r²SCAN predicts that Sm$_3$CuSiS$_7$ (space group P6$_3$, no. 173) has a powder d of 1.60 pm/V, a largest d with pump and harmonic polarised alike of 3.28 pm/V and a Miller ratio of 0.008 pm/V.

r²SCAN predicts that Ca$_2$ZnWN$_4$ (space group Pmn2$_1$, no. 31) has a powder d of 3.56 pm/V, a largest d with pump and harmonic polarised alike of 6.39 pm/V and a Miller ratio of 0.047 pm/V.

r²SCAN predicts that half-Heusler VRuSb (space group F-43m) has a powder d of 45.0 pm/V, a largest d with pump and harmonic polarised alike of 61.5 pm/V, a refractive index of 5.169 and a Miller ratio of 0.003 pm/V.

r²SCAN gives BaLa$_2$S$_4$ (space group I-42d, no. 122) a powder d of 4.61 pm/V, a largest d with pump and harmonic polarised alike of 6.29 pm/V and a Miller ratio of 0.027 pm/V.

r²SCAN gives MnP4 (space group Cc) a powder d of 62.9 pm/V, a largest d with pump and harmonic polarised alike of 134 pm/V and a Miller ratio of 0.016 pm/V.

r²SCAN gives CaZrO$_3$ (space group R3c, no. 161) a powder d of 2.88 pm/V, a largest d with pump and harmonic polarised alike of 6.14 pm/V and a Miller ratio of 0.093 pm/V.

r²SCAN gives SrO$_3$ (space group Aea2, no. 41) a powder d of 1.62 pm/V, a largest d with pump and harmonic polarised alike of 3.45 pm/V and a Miller ratio of 0.253 pm/V.

r²SCAN predicts that SrYAl$_3$O$_7$ (space group Cmm2, no. 35) has a powder d of 0.26 pm/V, a largest d with pump and harmonic polarised alike of 0.35 pm/V and a Miller ratio of 0.030 pm/V.

r²SCAN gives Ba$_4$LaTiNb$_3$O$_{15}$ (space group P3m1, no. 156) a powder d of 0.55 pm/V, a largest d with pump and harmonic polarised alike of 0.70 pm/V and a Miller ratio of 0.009 pm/V.

r²SCAN gives ε-Zn(OH)$_2$ a powder d of 0.15 pm/V, a largest d with pump and harmonic polarised alike of 0.21 pm/V and a Miller ratio of 0.037 pm/V.

r²SCAN gives Ho$_3$CuSiS$_7$ (space group P6$_3$, no. 173) a powder d of 2.82 pm/V, a largest d with pump and harmonic polarised alike of 6.06 pm/V and a Miller ratio of 0.014 pm/V.

r²SCAN gives Mg(BH4)2 (space group P42nm) a powder d of 0.32 pm/V, a largest d with pump and harmonic polarised alike of 0.53 pm/V and a Miller ratio of 0.076 pm/V.

r²SCAN gives Ca$_2$MoO$_5$ (space group C2, no. 5) a powder d of 2.10 pm/V, a largest d with pump and harmonic polarised alike of 4.26 pm/V and a Miller ratio of 0.127 pm/V.

r²SCAN predicts that Ba$_2$CdAs$_2$ (space group Cmc2$_1$, no. 36) has a powder d of 11.3 pm/V, a largest d with pump and harmonic polarised alike of 19.0 pm/V and a Miller ratio of 0.019 pm/V.

r²SCAN predicts that Ca$_3$In$_2$O$_6$ (space group Pmc2$_1$, no. 26) has a powder d of 0.32 pm/V, a largest d with pump and harmonic polarised alike of 0.78 pm/V and a Miller ratio of 0.013 pm/V.

r²SCAN predicts that Pb$_2$(BO$_3$)Br (space group P321, no. 150) has a powder d of 3.20 pm/V, a largest d with pump and harmonic polarised alike of 4.64 pm/V and a Miller ratio of 0.119 pm/V.

r²SCAN predicts that NaMg3Al6Si6O18(BO3)3(OH)4 (space group R3m) has a powder d of 0.30 pm/V, a largest d with pump and harmonic polarised alike of 0.53 pm/V and a Miller ratio of 0.070 pm/V.

r²SCAN predicts that CaYAl$_3$O$_7$ (space group P2$_1$, no. 4) has a powder d of 0.27 pm/V, a largest d with pump and harmonic polarised alike of 0.39 pm/V and a Miller ratio of 0.030 pm/V.

r²SCAN predicts that ordered BeGeAs$_{0.5}$P$_{1.5}$ (space group C2, no. 5) has a powder d of 29.3 pm/V, a largest d with pump and harmonic polarised alike of 44.2 pm/V and a Miller ratio of 0.041 pm/V.

r²SCAN gives CaGeN2 (space group I-42d) a powder d of 6.94 pm/V, a largest d with pump and harmonic polarised alike of 9.48 pm/V and a Miller ratio of 0.094 pm/V.

r²SCAN predicts that ordered BeSnAs$_{0.5}$P$_{1.5}$ (space group C2, no. 5) has a powder d of 28.2 pm/V, a largest d with pump and harmonic polarised alike of 42.7 pm/V and a Miller ratio of 0.036 pm/V.

r²SCAN gives ordered ZnSe$_{0.25}$S$_{0.75}$ (space group R3m, no. 160) a powder d of 10.3 pm/V, a largest d with pump and harmonic polarised alike of 14.6 pm/V and a Miller ratio of 0.101 pm/V.

r²SCAN predicts that ordered Mg$_{0.5}$Cd$_{0.5}$Se (space group I-42d, no. 122) has a powder d of 10.7 pm/V, a largest d with pump and harmonic polarised alike of 14.7 pm/V and a Miller ratio of 0.151 pm/V.

r²SCAN predicts that AgCuS (space group Cmcm, no. 63) has a powder d of 0.00 pm/V and a largest d with pump and harmonic polarised alike of 0.00 pm/V.

r²SCAN gives ordered Cd$_{0.5}$Zn$_{0.5}$Te (space group Cm, no. 8) a powder d of 51.7 pm/V, a largest d with pump and harmonic polarised alike of 74.3 pm/V and a Miller ratio of 0.171 pm/V.

r²SCAN predicts that Sr$_2$CdAs$_2$ (space group Cmc2$_1$, no. 36) has a powder d of 10.5 pm/V, a largest d with pump and harmonic polarised alike of 23.9 pm/V and a Miller ratio of 0.022 pm/V.

r²SCAN gives InGeSbO6 (space group P42nm) a powder d of 0.51 pm/V, a largest d with pump and harmonic polarised alike of 0.84 pm/V and a Miller ratio of 0.016 pm/V.

r²SCAN predicts that Al2Se3 (space group Cc) has a powder d of 5.05 pm/V, a largest d with pump and harmonic polarised alike of 8.96 pm/V and a Miller ratio of 0.062 pm/V.

r²SCAN gives HfSnGe$_2$O$_7$ (space group C2, no. 5) a powder d of 2.50 pm/V, a largest d with pump and harmonic polarised alike of 5.30 pm/V and a Miller ratio of 0.081 pm/V.

r²SCAN gives Ba$_{12}$Cl$_5$F$_{19}$ (space group P-62m, no. 189) a powder d of 0.09 pm/V, a largest d with pump and harmonic polarised alike of 0.13 pm/V and a Miller ratio of 0.021 pm/V.

r²SCAN gives Au$_2$GeS$_3$ (space group Cmc2$_1$, no. 36) a powder d of 20.0 pm/V, a largest d with pump and harmonic polarised alike of 29.3 pm/V and a Miller ratio of 0.103 pm/V.

r²SCAN predicts that ZnBeTe$_2$ (space group Pmn2$_1$, no. 31) has a powder d of 14.3 pm/V, a largest d with pump and harmonic polarised alike of 32.6 pm/V and a Miller ratio of 0.058 pm/V.